Computed values

Task: estimate the RPBE on r²SCAN geometries result for the oxygen recoil atom in InGaZnO₄ (layered Ga/Zn-ordered structure (b < a < c), PKA bonded to 2 Ga and 2 Zn, 182-atom supercell, 0 K, recoil about 3° off a bond axis, directed away from that neighbour, 62° from aiming at any bonded neighbour, 102° from the c axis, passing 1.0 Å from the O atom 4.2 Å ahead, one trajectory after a 15.7 eV recoil) (remark: not checked against measurements; may be off, as a trajectory didn't conserve energy well; may depend on the k-points and the cell's size).
Answer: potential energy over the perfect crystal's (at the trajectory's highest frame) 11.13 eV

Q: What does GGA-PBEsol give for a single Fe adatom on bare AlN(10-10) (unreacted with the surface) (remark: the same calculation in r2SCAN+rVV10 missed its lab check)?
A: The binding energy against the free atom (positive if bound) is 2.96 eV.

Task: estimate the LAK on r²SCAN geometries result for an O atom (bonded to 4 Zn; 2.66 Å from the defect) at interstitial H (charge +1; as a hydroxyl; nearest metals Zn at 2.4 Å, Zn at 2.4 Å, Zn at 2.5 Å, In at 2.7 Å and Zn at 2.7 Å) in amorphous In-Zn oxide (In:Zn = 1:5) (remark: such values missed their lab check; a learned potential made the glass).
Answer: quadrupole coupling C_Q of ¹⁷O 2.44 MHz

Q: What does DD-PBE0 on HSE06 geometries give for Y on Hf's site in HfZrO4 (space group Pc) (polar orthorhombic phase, Hf and Zr in alternate (001) planes, charge 0, spin 1/2, about C1 symmetry, nucleus: Zr with 7 O at 2.05 to 2.23 Å, 3.16 Å from the atom with the most spin) (remark: a lower, rearranged state exists; the defect's images may have set the spin's place)?
A: The quadrupole coupling eQVzz/h of ⁹¹Zr is 17.4 MHz and the net spin on the atom (in its Voronoi cell) is -0.006 electrons.

Q: What does PBEsol on HSE06 geometries give for Al on La's site next to Y on La's site in hexagonal La2O3 (space group P-3m1) (charge +1, spin 1/2, about C1 symmetry, nucleus: La with 7 O at 2.35 to 2.69 Å, 2.6 Å from the atom with the most spin) (remark: a lower, rearranged state exists; the isotropic part lacks core polarization)?
A: The isotropic ¹³⁹La hyperfine coupling a is -25.5 MHz and the axial ¹³⁹La hyperfine coupling b (A∥ = a + 2b) is 5.16 MHz.

Q: What does r²SCAN give for Ga on W's site in amorphous Ni55W45 (mean over sites) (remark: not checked against measurements; a learned potential made the glass; only 1 site gave a value; sites were chosen for an easy hop of the host's atom)?
A: The binding energy to a neighbouring W vacancy (positive if they attract) is 0.06 eV.

Task: estimate the DD-PBE0 on HSE06 geometries result for the B(Si)–Mg(Si) complex in 4H-SiC (4H polytype, charge -2, spin 1/2, on the quasi-cubic site of Si and the quasi-cubic site of Si, about C1 symmetry, nucleus: Si with 4 C at 1.87 to 1.90 Å, 1.87 Å from the atom with the most spin).
Answer: net spin on the atom (in its Voronoi cell) 0.007 electrons

Q: What does PBEsol on HSE06 geometries give for the Au(Si)–Te(Si) complex in diamond cubic Si (space group Fd3̄m, no. 227) (charge 0, spin 1/2, about Cs symmetry, nucleus: Si with 3 Si at 2.32 to 2.36 Å and 1 Au at 2.37 Å, 2.37 Å from the atom with the most spin, mean of 2 alike)?
A: The net spin on the atom (in its Voronoi cell) is 0.147 electrons.

Task: estimate the LAK on r²SCAN geometries result for an O atom (bonded to 1 In, 1 Ga and 2 Zn; 3.88 Å from the defect) at interstitial H (charge -1; as H on metal; nearest metals In at 1.8 Å, Zn at 2.0 Å, In at 2.6 Å, Ga at 3.0 Å and Ga at 3.2 Å) in amorphous In-Ga-Zn oxide (In:Ga:Zn = 4:1:1) (remark: such values missed their lab check; a learned potential made the glass; usually not the lowest form at this charge).
Answer: quadrupole coupling C_Q of ¹⁷O 2.39 MHz

Q: What does rev-vdW-DF2 give for Zr(CH₂)/D0_23-ZrAl₃(110) (Al-terminated) (remark: this method missed its lab check)?
A: The formation energy (against Zr(s), CH4(g) and H2(g)) is 0.88 eV.

Task: estimate the rev-vdW-DF2 result for inward diffusion of C at the ferromagnetic Co(0001) surface (2.1 C/nm², most stable surface site → most stable subsurface site within the top 2.15 Å) (remark: this method missed its lab check).
Answer: overall barrier (without zero-point energy) 1.14 eV, zero-point correction to the barrier 0 eV and rate prefactor (300 °C) 6.3e+12 s⁻¹

Task: estimate the r²SCAN molecular dynamics result for one impact of a neutral 15 eV Ar atom on chlorinated monoclinic-phase HfO₂(1̄11), 2.3 nm⁻² terminal Cl plus 6.9 nm⁻² bridging Cl (incident along the surface normal, impact point 0.1 Å from the centre of the widest gap among the topmost atoms, path 0.14 Å from O at 0.6 Å below the top and 1.89 Å from Hf at 0.1 Å below the top, substrate at 0 K) (remark: not checked against measurements; one trajectory, not a mean).
Answer: number of the slab's bonds left broken 0.00

Q: What does HSE06 ΔSCF give for an N atom (bonded to 3 Ga at 1.84 to 1.87 Å; 2.0 Å from the defect's centre; 4.2 Å into the GaN from the interface at the Ga face (0001) of GaN) at a Ga vacancy (charge +2; spin moment 1 μB; 3.4 Å into the GaN from the interface at the Ga face (0001) of GaN) in a stack of Al₂O₃ film on the GaN(0001) substrate (remark: atoms' shifts narrowly missed their lab check; one small model of the interface; the glass has partly ordered; the mean of any spin-split line; includes a wider rearrangement of the stack; atoms move off their sites; not converged with the cell's size)?
A: The core-level N 1s binding-energy shift (relative to the same atom without the defect) is -1.33 eV.

Task: estimate the HSE06-D3(BJ)//r²SCAN+rVV10 result for the reaction O-H* + TaCl5 → O-TaCl4* + HCl (first ligand exchange) on hydroxylated monoclinic ZrO2(-111), with 4.5 bridging OH per nm² (1.33 nm² cell) (remark: not checked against measurements; a more strongly bound state lies off this path).
Answer: adsorption energy before reaction (negative if bound) -3.05 eV

Q: What does RPBE on r²SCAN geometries give for Ta interstitial in a-W₃₉Si₂₃N₃₈ (inserted into the largest voids, then relaxed, average over sites) (remark: the same calculation in r2SCAN missed its lab check; a learned potential made the glass; the glass settled further at some sites; other atoms move most in some hops; single hops understate the barrier to diffusion)?
A: The barrier of the easiest single hop is 1.67 eV and the solution energy at the easiest hop's saddle (against bulk Ta) is 1.34 eV.

Q: What does TASK give for model 2 of an O vacancy with added 2 H near the a-HfO₂/a-SiO₂ interface (0.3 Å from interface 1 on the amorphous HfO₂ side) (remark: one site in one model; shallow levels aren't counted; the passivant doesn't stay bonded at the defect; includes a wider rearrangement of the stack; its depth differs with its charge)?
A: The stable charge with the Fermi level at the VBM of amorphous HfO2 is 4 e and the stable charge with the Fermi level at the CBM of amorphous HfO2 is 0.00 e.

Task: estimate the HSE result for an N dangling bond (backed by two Si) with Se in place of the N near the interface of Si₃N₄ on the polar faces of Al₀.₂₅Ga₀.₇₅N (1.8 Å deep in a-Si₃N₄ on N-face Al₀.₂₅Ga₀.₇₅N (0001̄), interface 2) (remark: one site in one model; the glass itself may hold the carrier; this method missed its lab check).
Answer: transition level above valence band of Al0.25Ga0.75N (+2/+1) 0.67 eV

Q: What does r²SCAN+rVV10//rev-vdW-DF2 give for CoCl₂* + H* → CoCl* + HCl* on Si-terminated CoSi₂(111) with a H precoverage of 10.8 per nm² (surface cell area 1.12 nm²) (remark: the same calculation in rev-vdW-DF2 missed its lab check on clean surfaces' barriers; the layer rearranges into a higher form than its reference, and a lower one may exist; the clean surface's value is doubtful; the barrier may be too low, as DFT didn't follow the whole path)?
A: The energy of the transition state less that on the clean surface, both relative to the gas is 0.54 eV.

Task: estimate the r²SCAN with HSE06 band edges result for Hᵢ in Dy₂O₃ (space group Ia3̄, no. 206) (chemical potentials referenced to the elemental phases) (remark: a lower state may be missing; the guest's 4f shell is frozen; not checked against measurements).
Answer: formation energy with Fermi level in mid gap 0.02 eV

Task: estimate the r²SCAN result for NaCl-type AlN with 16.7% Be and 16.7% Ge substitution on the cation sublattice (σ = 0, single SQS configuration, Al₃₂Be₈Ge₈N₄₈) (remark: not checked against measurements).
Answer: lattice constant a 4.044 Å

Q: What does HSE06 ΔSCF on r²SCAN geometries give for a Ga atom (with a share of the trapped electrons; neighbours O at 1.86, 1.93 and 1.98 Å; nearest metal Ga at 2.44 Å; 1.39 Å from the defect) at an O vacancy with one H 3.0 Å away (charge -1; as H on metal; the missing O was bonded to 3 Ga; the metals nearest to the vacant site are Ga at 1.4 Å, Ga at 1.7 Å, Ga at 2.2 Å, Ga at 3.5 Å and Ga at 3.5 Å) in amorphous In-Ga oxide (In:Ga = 1:5) (remark: not checked against measurements; a learned potential made the glass; metals trap two of the electrons, and in HSE06 such forms are almost never as stable as charge +1; includes a lasting rearrangement of the glass; without the cell's charged background, about 0.2 eV higher per unit of positive charge)?
A: The core-level Ga 2p binding-energy shift (relative to its element's mean in the defect-free film) is -0.42 eV.

Q: What does GGA-PBEsol give for the band of the rock of CH3 bonded to Si (the 3rd highest in wavenumber of 3 such; one mode per cell) at the reacting site after the step O-H* + O-SiMe2(NMe2)* → (O)2SiMe2* + HNMe2 (earlier: SiMe2(NMe2)2 binds at O-H and loses NMe2 as HNMe2) on hydroxylated (0001) surface of α-Al₂O₃ at a bridging OH coverage of 15.3 nm⁻² (cell area 1.4 nm²) (remark: such values missed their lab check in r2SCAN+rVV10; the product may have lower forms)?
A: The harmonic wavenumber is 672 cm-1.

Task: estimate the RPBE//rev-vdW-DF2 result for the reaction TiBr4* + SiH3* → TiBr3* + SiH3Br* on Si/Ti-terminated C54-TiSi2(131) (axes a < b < c) (remark: this method puts whole depositions too far uphill).
Answer: reaction energy (each species adsorbed separately) -0.09 eV

Task: estimate the DD-r²SCAN result for the Fe(Ga)–Liᵢ complex in monoclinic Ga₂O₃ (minimum-energy configuration at every charge state) (remark: not checked against measurements).
Answer: transition level above valence band (+1/0) 3.95 eV, pressure coefficient of the transition level's height above the valence band (+1/0) 13 meV/GPa and pressure coefficient of the transition level's depth below the conduction band (+1/0) 32 meV/GPa

Task: estimate the RPBE on r²SCAN geometries result for Nb(Ta) in Ta₄N₃ (space group I4/mmm, no. 139) (ordered-vacancy NaCl-type structure, most stable of the symmetry-inequivalent sites) (remark: not checked against measurements).
Answer: solution energy (against bulk Nb and bulk Ta) -0.25 eV

Task: estimate the DD-RSH-CAM result for Ba(Al) in ordered In₀.₅Al₀.₅P (space group P4̄m2, no. 115) (remark: a further charge may be stable; this method missed its lab check).
Answer: lowest stable charge -1 e

Q: What does ωB97M-V/SMD//B3LYP-D4 with no outer waters give for the [Ti(C₂H₃O₂)(H₂O)₅]²⁺ complex in water (pentagonal bipyramidal, doublet, ligand bound by 2 carboxyl O; ligand, in any protonation state: acetate)?
A: The HOMO energy is -9.262 eV, the LUMO energy (may be a diffuse state) is 0.294 eV, the continuum solvation energy is -913.5 kJ/mol and the dipole moment (about the center of mass) is 12.47 D.

Task: estimate the r²SCAN-D4//ωB97X-D3(BJ) result for the gas-phase dissociative electron attachment e⁻ + P(NHMe)3 → P(NHMe)2⁻ + NHMe (remark: not checked against measurements).
Answer: thermochemical threshold energy at 0 K 2.55 eV

Q: What does r²SCAN give for ScN (space group Fm3̄m, no. 225) (sheared along [11̄0] on (110), cell otherwise free to relax) (remark: past the first instability in r2SCAN)?
A: The volume change (at 28% shear strain) is 10.5 %, the volume change (at 31.5% shear strain) is 12.8 % and the volume change (at 35% shear strain) is 15.2 %.

Q: What does binary-encounter-Bethe (BEB) theory on G0W0 levels//ωB97X-D3(BJ) give for gaseous Ga(allyl) (name: (allyl)gallium) (remark: this method missed its lab check)?
A: The peak total electron-impact ionization cross section is 12.0 Å².

Q: What does HISS give for N_Si with additional H near the SiO₂/Si(001) interface of model 2 (0.8 Å from interface 1 on the amorphous SiO₂ side) (remark: one site in one model; includes a wider rearrangement of the stack; its rebonding leaves an atom further out short of a bond; its depth differs with its charge; not checked against measurements)?
A: The passivation reaction energy (negative if exothermic) exchanging atoms with H2 molecules (Fermi level at mid-gap of Si) is -1.65 eV.

Q: What does HSE give for H at an interstitial site in amorphous In-Ga-Sn oxide (In:Ga:Sn = 4:1:1 at. ratio) (remark: a learned potential made the glass; not checked against measurements)?
A: The standard deviation over sites of the lowest single-hop barrier (charge +1, the proton moves to another O) is 0.33 eV.